Calculated properties

gas-phase silylation reaction SiH2Cl2 + SiH4 → SiH3SiH2Cl + HCl; r²SCAN-D4//ωB97X-D3(BJ) (remark: not checked against measurements); enthalpy of the singlet transition state relative to the separated reactants at 298 K 208.1 kJ/mol
polar orthorhombic (Pca21) Hf0.25Zr0.75O2 with Sr on 3.12% of the cation sites and compensating vacancies on 1.56% of the O sites, stress-free, one quasi-random Zr24Hf7SrO63 cell; LDA (remark: not checked against measurements); isotropic aggregate bulk modulus, (KV + KR)/2 216 GPa; Hill-averaged shear modulus 104 GPa
a free-standing (100) film of 6 cation layers cut from polar orthorhombic (Pca21) HfO2, polar axis c, with 4 H2O taken up on each face per 25 Å² cell; one-shot HSE06 on r²SCAN+rVV10 orbitals and geometries (remark: not checked against measurements); E_form from bulk monoclinic P21/c and free molecular H2O at 0 K -117.2 meV per cation; E_rel of the parent crystal (reference: bulk monoclinic P21/c) 71.9 meV per cation
4H-SiC in P63mc, P on Si's site next to a vacancy of Si, 4H polytype, charge 0, Cs symmetry; RPBE at r²SCAN's lattice (remark: the ground state's spin is unsure); average P–C bond length over 2 bonds to the defect P 1.795 angstrom
Br⁻ formation from gaseous NF2Br by electron-induced ion-pair dissociation, leaving NF2⁺; CCSD(T)//ωB97X-D3(BJ) (remark: not checked against measurements); thermodynamic threshold energy at 0 K 9.32 eV
amorphous oxide with a metal composition of In:Ga:Zn = 5:1:3, O atom (bonded to 3 In; 2.97 Å from the defect) at an O vacancy holding two H (charge 0; as two H on metals; the missing O was bonded to 3 In and 1 Zn; nearest metals In at 1.9 Å, In at 2.5 Å, In at 2.5 Å, Zn at 2.6 Å and In at 3.6 Å); LAK on r²SCAN geometries (remark: such values missed their lab check; a learned potential made the glass); C_Q(¹⁷O) 4.28 MHz
the gas-phase reaction Rh(acac)3 → Rh(acac)2 + acac, acac: acetylacetonato; a collision-limit estimate on ωB97M(2)//PBE0-D3(BJ) (remark: not checked against measurements); maximum possible log10 k∞ at 200 °C, k∞ in s⁻¹ -11.9; maximum possible log10 k∞ at 300 °C, k∞ in s⁻¹ -5.9; maximum possible log10 k∞ at 400 °C, k∞ in s⁻¹ -1.7
clean Ir(111) surface, Cl atom (bonded to Al) of intact adsorbed AlMeCl2, coverage 0.98 per nm²; RPBE ΔSCF on r²SCAN+rVV10 geometries (remark: not checked against measurements); core-level Cl 2p3/2 binding-energy shift (relative to Cl bonded to Al in gaseous AlMeCl2, after adding the adsorbate-free surface's work function) -2.13 eV
bare TiSi2 (001) substrate (C54 phase), C atom (bonded to 3 H and Al) of intact adsorbed AlMe2Cl, coverage 0.64 per nm²; r²SCAN ΔSCF on r²SCAN+rVV10 geometries (remark: not checked against measurements; the thin slab distorts; the surface is metastable, as it has a lower form; at best metastable, as a reacted form is lower); C 1s XPS chemical shift vs. gas-phase Al(CH3)2Cl (its C bonded to 3 H and Al), corrected by adding the work function of the surface without the adsorbate -2.37 eV; initial-state part of the C 1s shift (relative to C bonded to 3 H and Al in gaseous AlMe2Cl, after adding the adsorbate-free surface's work function) -0.49 eV; final-state (screening) part of the C 1s shift (relative to C bonded to 3 H and Al in gaseous AlMe2Cl, after adding the adsorbate-free surface's work function) -1.88 eV
pair of neutral Sn and Tl atoms in vacuum, lowest electronic state found, positive if the Tl end is positive; scalar-relativistic r²SCAN; μ at 0.4 Å separation 0.00 D; μ at 0.45 Å separation -0.14 D; μ at 0.5 Å separation 2.75 D; μ at 0.6 Å separation -0.37 D; μ at 0.7 Å separation -0.66 D; μ at 0.8 Å separation -0.50 D
second transition state in the aqueous cleavage of the Si-N bond of Si(OH)3-NHSiH3 (a cluster model of silicon nitride) by F⁻, 3 further explicit waters, etchant at 1 mol/L, associative path; at this point: H transfer; B3LYP-D4/C-PCM; internuclear distance of the scissile Si–N bond to the leaving group 1.908 angstrom; imaginary frequency (absolute value) 1026 cm⁻¹
ZnO (zinc monoxide), indium interstitial, in the lowest form on its migration path; HSE06 (remark: depends on the cell's size; not checked against measurements); lowest of the three principal elastic dipole components, charge +3, Fermi level pinned to the VBM (positive = lattice dilation) 19.3 eV; P2 (principal elastic dipole components ordered P1 ≤ P2 ≤ P3, positive = expansive), q = +3, EF = E_VBM 24.0 eV; maximum principal elastic dipole, charge +3, EF − E_VBM = 0 (positive for expansion) 26.1 eV
surface reaction CH2NH_ads → CH2_ads + NH_ads on tetragonal MoSi2(112), Si termination; harmonic transition-state theory on optB88-vdW//rev-vdW-DF2 (remark: the same calculation in rev-vdW-DF2 missed its lab check on barriers; the surface itself rearranges); log₁₀ of the forward rate constant kf (s⁻¹) at 200 °C -0.1; log₁₀ of the forward rate constant kf (s⁻¹) at 300 °C 2.3; log₁₀ of the forward rate constant kf (s⁻¹) at 400 °C 3.9; log10 kb (s⁻¹ per site, unit coverages) at 300 °C -3.7; log10 of the reactive sticking coefficient at 300 °C -0.5
elementary step CCC* → C2* + C* on the silicon-terminated (011) surface of PtSi (indexed with b < a < c); rev-vdW-DF2 (remark: the barrier may be too low, as DFT didn't follow the whole path); dTS(C–C) of the breaking bond 2.78 angstrom; TS imaginary mode frequency with a frozen slab (absolute value) 85 cm⁻¹; net adsorbate charge at the transition state from Bader analysis -2.73 e; E_ZPE(TS) − E_ZPE(IS) -0.07 eV
180° DW on (11-20) in wurtzite-type InN, the armchair inversion boundary, at +4% biaxial strain across the polar axis; r²SCAN+rVV10 (remark: one structure has almost no gap); average indium bond length within a domain 2.195 angstrom; mean bond length dav of In in the domain-wall layer 2.195 angstrom; In mean bond length (moving domain wall, transition state) 2.211 angstrom
Al-doped polar orthorhombic HfO2 (Pca2₁) with Al on 6.25% of cation sites and charge-compensating vacancies on 1.56% of O sites, (001) film at 0% biaxial strain, one quasi-random Hf30Al2O63 cell, uniform polarization reversal through the tetragonal structure; PBEsol (remark: not checked against measurements; the tetragonal structure is distorted); energy of the switched state relative to the initial state, with the dopant sites unchanged 34.9 meV per formula unit; half the switched polarization along c 45.8 μC/cm²
Ag in Fm-3m, r2SCAN structure; PBEsol + Boltzmann transport with a constant relaxation time (remark: the same calculation in r2SCAN missed its lab check on Hall coefficients for a constant mean free path); ordinary RH at 295 K (low-field limit, negative if electron-like) -0.812 ×10⁻¹⁰ m³/C
clean Si-Co-Si trilayer-terminated CoSi2(111) with adsorbed F2, coverage 0.91 per nm², reacted: split into 2 × F (on Si), 1 F-F bond opened; rev-vdW-DF2 (remark: not checked against measurements); ΔE_ads, reactive, from the gas phase (exothermic < 0) -7.67 eV
amorphous oxide with a metal composition of In:Ga:Zn = 3:1:2, O atom (bonded to 4 Zn; 3.40 Å from the defect) at an O vacancy holding one H (charge +1; as H on metal; the missing O was bonded to 2 In and 2 Zn; nearest metals Zn at 1.8 Å, In at 2.1 Å, In at 2.5 Å, Zn at 2.6 Å and In at 3.1 Å); LAK on r²SCAN geometries (remark: such values missed their lab check; a learned potential made the glass); C_Q(¹⁷O) 1.95 MHz
zinc blende GaN with Zn on 4.17% of the cation sites and Ti on 4.17% of the cation sites, stress-free, one quasi-random Ga44Zn2Ti2N48 cell; PBEsol (remark: the same calculation in HSE06 missed its lab check); computed band gap (counting any defect levels) 1.32 eV
an O vacancy in amorphous In-Ga-Zn oxide (In:Ga:Zn = 4:1:1), 174-atom sample no. 3, Fermi level at the conduction band minimum, against ½O2; HISS (remark: a learned potential made the glass; not checked against measurements); E_form,min + E_mig (long-range), charge +2 4.00 eV
reaction SiCl3OH* → SiCl3* + OH* on Ru/Si-terminated CsCl-type RuSi(110); harmonic transition-state theory on RPBE//rev-vdW-DF2 (remark: DFT didn't follow the whole path); log10 kb (s⁻¹ per site, unit coverages) at 300 °C 0.3; log10 of the reactive sticking coefficient at 300 °C -17.5
reaction Mo(acac)3(g) + 1/4 Al(CH3)3(g) → Mo(s) + 1/4 Al(acac)(CH3)2(g) + 5/2 CH3CHCHC(CH3)O(g) + 3/2 CO2(g), acac: acetylacetonate; optB88-vdW//rev-vdW-DF2 (remark: this method missed its lab check, putting depositions too far uphill); electronic contribution to the reaction energy 1.85 eV; ΔG_rxn (200 °C, each gas at 1 bar) -0.72 eV; ΔG_rxn (300 °C, each gas at 1 bar) -1.22 eV; ΔG_rxn (400 °C, each gas at 1 bar) -1.72 eV
interstitial N at the coincidence interface of Si-terminated CoSi2(111) with Ru(0001), one solute atom per 0.86 nm², matched at 7:13 surface cells, rotated by 5.2°, Ru strained by 2% and 2%; PBEsol (remark: the same calculation in r2SCAN missed its lab check; an idealized interface, with no sites tried inside the Ru; the conductor would break within itself first); ΔW_sep per solute atom (Rice-Wang), solute on the Ru fracture surface, negative for embrittlement -2.00 eV